DFT results

Mn4CoIr3 (I4/mmm) by DFT-LDA → D(E) averaged from about 0.2 eV below to about 0.2 eV above E<sub>F</sub> 0.788 states/eV per atom, spin polarization P close to the Fermi level 56.43 %, largest local magnetic moment (spin contribution) 3.042 Bohr magnetons, magnetocrystalline anisotropy energy (MAE, easy axis positive) 0.171 meV per atom, MAE density (easy axis if positive) 2.185 MJ/m³, m<sub>L</sub> (most magnetic element) 0.087 Bohr magnetons
TlCdSbS (R3m, #160) by HSE → D(E) averaged from about 0.2 eV below to about 0.2 eV above E<sub>F</sub> 0.031 states/eV per atom
Al<sub>4</sub>Ga<sub>3</sub>PdCa<sub>2</sub> (P-4m2, #115) by GGA-PBEsol → D(E) averaged from about 0.2 eV below to about 0.2 eV above E<sub>F</sub> 0.334 states/eV per atom, G<sub>H</sub> 29.50 GPa, VRH-averaged elastic modulus E 77.75 GPa, elastic tensor component C<sub>11</sub> 101.6 GPa, elastic tensor component C<sub>12</sub> 49.23 GPa, elastic tensor component C<sub>13</sub> 52.07 GPa
BiIn<sub>2</sub>Au<sub>6</sub> (C2/m, #12) by WC (remark: doubtful: it relaxed to a cell whose proportions differ from the given one's by over 8%) → D(E) averaged from about 0.2 eV below to about 0.2 eV above E<sub>F</sub> 0.361 states/eV per atom
BiZrTi (P4/nmm, #129), on the lattice of ScZrBi by LDA (VWN) → D(E) averaged from about 0.2 eV below to about 0.2 eV above E<sub>F</sub> 1.468 states/eV per atom
VRbS<sub>2</sub> (R-3m, #166) by TASK → D(E) averaged from about 0.2 eV below to about 0.2 eV above E<sub>F</sub> 0.839 states/eV per atom, average Fermi velocity 1.114 10⁵ m/s, spin polarization P close to the Fermi level 100 %, largest local magnetic moment (spin contribution) 2.134 Bohr magnetons
CuMo<sub>2</sub>Ti<sub>3</sub> (P4/mmm, #123) by HSE → D(E) averaged from about 0.2 eV below to about 0.2 eV above E<sub>F</sub> 0.749 states/eV per atom, elastic tensor component C<sub>11</sub> 230.8 GPa, elastic tensor component C<sub>12</sub> 122.2 GPa, elastic tensor component C<sub>13</sub> 105.4 GPa, elastic tensor component C<sub>33</sub> 227.0 GPa, elastic tensor component C<sub>44</sub> -59.78 GPa
Ba2IrO6 (Fm-3m), +3% biaxial strain in the (110) plane by vdW-DF2 → D(E) averaged from about 0.2 eV below to about 0.2 eV above E<sub>F</sub> 0.656 states/eV per atom
TaC (P-62m, #189), -3% biaxial strain in the (10-10) plane by LAK → D(E) averaged from about 0.2 eV below to about 0.2 eV above E<sub>F</sub> 0.503 states/eV per atom
LaNiAl (C2/m), +1.12% shear strain between [010] and [100] by GGA-PBEsol → D(E) averaged from about 0.2 eV below to about 0.2 eV above E<sub>F</sub> 0.494 states/eV per atom, E<sub>strained</sub> − E<sub>unstrained</sub> 0.436 meV per atom, shearing stress (τ) 0.621 GPa
IrSr<sub>6</sub>O (P-31m, #162), +1.6% uniaxial strain along [0001] by r²SCAN → D(E) averaged from about 0.2 eV below to about 0.2 eV above E<sub>F</sub> 0.634 states/eV per atom, E<sub>strained</sub> − E<sub>unstrained</sub> 1.960 meV per atom, longitudinal stress in uniaxial tension (+) or compression (−) 0.943 GPa
2H-TaSe<sub>2</sub>, -2% uniaxial strain along [11-20] by r2SCAN+D3(BJ) → D(E) averaged from about 0.2 eV below to about 0.2 eV above E<sub>F</sub> 0.768 states/eV per atom, E<sub>strained</sub> − E<sub>unstrained</sub> 4.228 meV per atom, longitudinal stress in uniaxial tension (+) or compression (−) -3.173 GPa
VZr<sub>8</sub> (I4/mmm, #139), +1.5% biaxial strain in the (001) plane by r²SCAN → D(E) averaged from about 0.2 eV below to about 0.2 eV above E<sub>F</sub> 1.490 states/eV per atom, mean in-plane normal stress in the tension-positive convention 2.175 GPa
PdZn<sub>2</sub>PtLa<sub>4</sub> (Pmm2, #25) by OFR2 → D(E) averaged from about 0.2 eV below to about 0.2 eV above E<sub>F</sub> 0.987 states/eV per atom
Nb<sub>2</sub>Ag<sub>2</sub>SeS<sub>5</sub> (Cm, #8), at 3 GPa by OFR2 (remark: doubtful: the average over energy may be far from the value at the Fermi level itself, and can even change the other way) → D(E) averaged from about 0.2 eV below to about 0.2 eV above E<sub>F</sub> 0.473 states/eV per atom
bcc Sb by PBEsol+SOC → D(E) averaged from about 0.2 eV below to about 0.2 eV above E<sub>F</sub> 0.606 states/eV per atom, average Fermi velocity 14.22 10⁵ m/s